Calculated properties

crystal, space group, case, functional, remark, result
low quartz (SiO₂), -, "complex of a missing Si atom and a S-for-O substitution, charge +2, atom: O with 1 S at 1.57 Å and 1 Si at 1.71 Å, 1.5 Å from the defect", PBEsol ΔSCF on r2SCAN geometries, such values missed their lab check; an unsure alignment, core-level O 1s binding-energy shift (relative to the perfect crystal) 2.80 eV
amorphous indium gallium zinc oxide with an atomic ratio of In:Ga:Zn = 3:1:1, -, "random atom, defectless", HSE06 ΔSCF on r2SCAN geometries, not checked against measurements; a learned potential made the glass, "core-level O 1s binding-energy shift (relative to its element's mean in the defect-free film, mean over 32 sites) 0.01 eV; core-level O 1s binding-energy shift (relative to its element's mean in the defect-free film, lowest of 32 sites) -0.76 eV; core-level O 1s binding-energy shift (relative to its element's mean in the defect-free film, highest of 32 sites) 0.98 eV; scatter (1σ) of the core-level O 1s binding-energy shift (over 32 sites) 0.41 eV; core-level O 1s binding-energy shift (relative to its element's mean in the defect-free film, mean over the 8 sites where it's bonded to 2 In and 1 Ga) -0.04 eV; core-level O 1s binding-energy shift (relative to its element's mean in the defect-free film, mean over the 3 sites where it's bonded to 2 In, 1 Ga and 1 Zn) 0.27 eV"
amorphous In-Zn oxide (In:Zn = 1:1), -, "O atom (of a hydroxyl; neighbours Zn at 2.08 Å (which has 4 O), Zn at 2.08 Å (4 O), Zn at 2.23 Å (4 O); H at 0.971 Å; 0.97 Å from the defect) at interstitial H (charge +1; as a hydroxyl; nearest metals Zn at 2.5 Å, Zn at 2.6 Å, Zn at 2.6 Å, Zn at 2.7 Å and Zn at 2.7 Å)", LAK ΔSCF on r2SCAN geometries, "a learned potential made the glass; the structure isn't a minimum in HSE06; includes a lasting rearrangement of the glass; without the cell's charged background, about 0.2 eV higher per unit of positive charge", core-level O 1s binding-energy shift (relative to its element's mean in the defect-free film) 2.15 eV
SiO2 on Si(001) under 1.5% biaxial tension, -, O atom (bonded to 2 Si at 1.63 to 1.65 Å with an angle of 132°; 3.4 Å from the defect's centre; 1.7 Å into the amorphous SiO2 from the interface) at an O vacancy (charge 0; 0.3 Å into the Si from the interface) in a stack, HSE06 ΔSCF, atoms' shifts narrowly missed their lab check; one small model of the interface, core-level O 1s binding-energy shift (relative to the mean line inside the amorphous SiO2 without the defect) -0.78 eV
bare Co(0001), -, "O atom (bonded to C, and to 3 Co of the surface; accepting an H bond from O) of intact adsorbed acetylacetone (enol), coverage 1.19 per nm²", PBEsol ΔSCF on r2SCAN+rVV10 geometries, not checked against measurements, "core-level O 1s binding-energy shift (relative to O bonded to C in gaseous Hacac, after adding the adsorbate-free surface's work function) -0.77 eV"
clean NiSi(010) slab (Miller indices referred to the Pnma cell with b shortest), -, "O atom (bonded to C, and to Si of the surface) of intact adsorbed CO2, surface coverage 0.89 nm⁻²", r2SCAN ΔSCF on r2SCAN+rVV10 geometries, "not checked against measurements; the thin slab distorts; the surface is metastable, as it has a lower form", "core-level O 1s binding-energy shift (relative to O bonded to C in gaseous CO2, after adding the adsorbate-free surface's work function) -5.37 eV; initial-state part of the O 1s shift (relative to O bonded to C in gaseous CO2, after adding the adsorbate-free surface's work function) -1.16 eV; final-state (screening) part of the O 1s shift (relative to O bonded to C in gaseous CO2, after adding the adsorbate-free surface's work function) -4.21 eV"
(001) silicon with Hf₀.₅Zr₀.₅O₂ over an interlayer of SiO₂, -, O atom (bonded to 2 Si at 1.65 to 1.66 Å with an angle of 145°; 1.7 Å from the defect's centre; 0.1 Å into the Si from the Si/SiO2 interface at the channel's upper face) at a Si dangling bond (backed by two Si and one O) (charge 0; spin moment 1 μB; 0.6 Å into the Si from the Si/SiO2 interface at the channel's upper face) in a stack, PBEsol ΔSCF on HSE06 geometries, atoms' shifts narrowly missed their lab check; one small model of the interface; the mean of any spin-split line, core-level O 1s binding-energy shift (relative to the same atom without the defect) -0.12 eV
HfZrO4, Pc, "Si on Hf's site next to interstitial H, polar orthorhombic phase, Hf and Zr in alternate (001) planes, charge +1, atom: O with 1 H at 0.98 Å, 1 Si at 1.81 Å, 1 Zr at 2.58 Å and 1 Hf at 2.64 Å, 1.0 Å from the defect", HSE06 ΔSCF on r2SCAN geometries, such values missed their lab check, core-level O 1s binding-energy shift (relative to the same site in the perfect crystal) 2.07 eV; core-level O 1s binding-energy shift (relative to the mean over O's sites in the perfect crystal) 1.83 eV
monoclinic HfO₂, #14, "complex of a missing O atom and a Mg-for-Hf substitution, charge 0, on the O site with 3 Hf at 2.04 to 2.14 Å, atom: O with 2 Hf at 2.01 to 2.09 Å and 1 Mg at 2.05 Å, 2.1 Å from the defect", PBEsol ΔSCF on r2SCAN geometries, such values missed their lab check, core-level O 1s binding-energy shift (relative to the same site in the perfect crystal) -0.56 eV; core-level O 1s binding-energy shift (relative to the mean over O's sites in the perfect crystal) -0.80 eV
amorphous In2O3, -, "O atom (neighbours In at 2.08 Å (which has 4 O), In at 2.19 Å (4 O), In at 2.24 Å (5 O), In at 2.29 Å (7 O); 2.55 Å from the defect) at an O vacancy (charge 0; the missing O was bonded to 3 In; nearest metals In at 1.8 Å, In at 1.8 Å, In at 2.5 Å, In at 3.4 Å and In at 3.7 Å)", r2SCAN ΔSCF, not checked against measurements; a learned potential made the glass, core-level O 1s binding-energy shift (relative to its element's mean in the defect-free film) 0.46 eV
amorphous In-Ga-Zn oxide (In:Ga:Zn = 1:1:2), -, "O atom (neighbours Zn at 1.96 Å (which has 4 O), Zn at 2.04 Å (4 O), In at 2.15 Å (6 O), In at 2.15 Å (5 O)), defect-free, quenched sample 6", HSE06 ΔSCF on r2SCAN geometries, not checked against measurements; a learned potential made the glass, core-level O 1s binding-energy shift (relative to its element's mean in the defect-free film) 0.05 eV
HfO₂/nitrided SiO₂/Si(001), -, O atom (bonded to 2 Si at 1.65 to 1.66 Å with an angle of 142°; 1.7 Å from the defect's centre; 0.1 Å into the amorphous SiO2 from the Si/SiO2 interface at the channel's upper face) at a Si dangling bond (backed by two Si and one O) (charge 0; spin moment 1 μB; 0.4 Å into the Si from the Si/SiO2 interface at the channel's upper face) in a stack, PBEsol ΔSCF on HSE06 geometries, atoms' shifts narrowly missed their lab check; one small model of the interface; the mean of any spin-split line, core-level O 1s binding-energy shift (relative to the same atom without the defect) -0.08 eV